intermetallic Rh$_{8}$Zn in I4/mmm, no. 139 was studied in DFT-r2SCAN, where its Curie temperature equals 178 K, its mean field temperature equals 261 K, its Curie Weiss temperature equals 257 K and its magnon bandwidth equals 522 meV.

intermetallic La$_{8}$PtCu$_{2}$ in C2/m, no. 12 was studied in DFT-r2SCAN, where its permittivity at 633 nm (ε1) equals -12 and its permittivity at 633 nm (ε2) equals 23.